| Formula | Symmetry | System | Method | Remark | Result |
|---|---|---|---|---|---|
| the gas-phase silylation HfCl4 + SiH2Cl2 → Hf(SiHCl2)Cl3 + HCl | - | - | CCSD(T)//ωB97X-D3(BJ) | not checked against measurements | reaction enthalpy at 298 K 195.9 kJ/mol |
| the reaction Al(Me-amd)* → Al* + Me-amd* on Al-terminated RuAl(100) | - | Me-amd: N,N'-dimethylacetamidinate | harmonic transition-state theory on optB88-vdW//rev-vdW-DF2 | the same calculation in rev-vdW-DF2 missed its lab check on barriers | log10 of the forward rate constant in s⁻¹ (200 °C) 10.5; log10 of the forward rate constant in s⁻¹ (300 °C) 11.1; log10 of the forward rate constant in s⁻¹ (400 °C) 11.6; log10 of the backward rate constant in s⁻¹ (300 °C, per site at unit coverages) 9.4 |
| AlCl3/Mo(110), clean surface | - | molecularly adsorbed at 0.89 per nm² | r2SCAN+rVV10 | this method missed its lab check; counts from the monomer, though the vapour can be largely dimers; at best metastable, as a reacted form is lower in r2SCAN+rVV10 | adsorption energy (negative if bound) -2.75 eV |
| substitutional nitrogen impurity (N_O) in an amorphous oxide of Ga and Zn in the atomic ratio 1:5 | - | O site originally coordinated by Ga (1.81 Å) and two Zn (1.86 and 1.92 Å) | DD-PBE0 | a learned potential made the glass; not checked against measurements, and a related check on crystals missed; a single hole may be bound too weakly; one site in one model; includes a lasting rearrangement of the glass | transition level below conduction band (+1/0) 0.94 eV; transition level above valence band (+1/0) 2.67 eV |
| gas-phase atomization of IrBr to Ir + Br | - | - | ωB97M-V//ωB97X-D3(BJ) | not checked against measurements; includes a large, rough spin-orbit shift | bond dissociation energy at 0 K 3.05 eV |
| second intermediate in the aqueous cleavage of the Si-O bond of Si(OH)-O at a corner of the cage Si4O6, whose other corners bear H (a cluster model of SiO2) by water | - | 3 further explicit waters, in pure water, associative path; at this point: adduct | ωB97M-V/SMD//B3LYP-D4 | - | Si-O Wiberg bond order (bond to the leaving group) 0.53; intrinsic atomic orbital charge on the central Si 1.86 e; intrinsic atomic orbital charge on the leaving O -1.03 e |
| SrAl2H2 | P-3m1 | r2SCAN structure | PBEsol + Boltzmann transport with a constant relaxation time | the same calculation in r2SCAN missed its lab check on Hall coefficients for a constant mean free path; the mean Hall coefficient's sign depends on the scattering that is assumed | ordinary weak-field Hall coefficient at 295 K (negative if electron-like) (field along a) -43.2 ×10⁻¹⁰ m³/C; ordinary weak-field Hall coefficient at 295 K (negative if electron-like) (field along c) 59.3 ×10⁻¹⁰ m³/C; ordinary weak-field Hall coefficient at 295 K (negative if electron-like) (averaged over directions) -8.99 ×10⁻¹⁰ m³/C |
| gaseous V(O)H2 | - | name: dihydridooxovanadium | binary-encounter-Bethe (BEB) theory on Hartree-Fock orbitals with an ωB97M-V threshold | not checked against measurements; its ionization threshold is unsure; Hartree-Fock's electronic state may differ from DFT's | total electron-impact ionization cross section at 70 eV 6.03 Å²; total electron-impact ionization cross section at 100 eV 5.94 Å²; total electron-impact ionization cross section at 200 eV 4.89 Å²; total electron-impact ionization cross section at 500 eV 3.00 Å²; total electron-impact ionization cross section at 1000 eV 1.86 Å² |
| cubic copper | Fm-3m | Si-P complex formed by replacing two Cu atoms with one Si and one P, 4.40 Å pair in a 108-site cell, parent sites 4.37 Å apart, 2 host atoms common to both first shells | PBEsol on rescaled r2SCAN geometries | the same calculation in r2SCAN missed its lab check on indium's pairs in Cu and Ag | binding energy (positive if they attract) -0.019 eV |
| zinc-blende SiGe | F-43m | Hg on Si's site, an ordered alloy, net spin 1 μB at charge -1 and 0 μB at charge -2 | HSE06 | - | transition level above valence band (-1/-2) 0.62 eV; transition level below conduction band (-1/-2) 0.47 eV |
| SiHCl3* → SiCl3* + H* on Co/Si-terminated CoSi(100) | - | - | r2SCAN+rVV10//rev-vdW-DF2 | the same calculation in rev-vdW-DF2 missed its lab check; it probably has a faster way to split; an earlier saddle may be higher; the slab's lower magnetic state isn't used; further bonds break past the saddle; the top lies below the separated reactants or products | energy of the transition state relative to the gas-phase reactant -1.32 eV |
| 4H-SiC | P63mc | W on Si's site, on the 2a site with 4 C neighbours at a mean 1.88 Å | r2SCAN with HSE06 band edges | - | highest stable charge 2 e; lowest stable charge 0.00 e |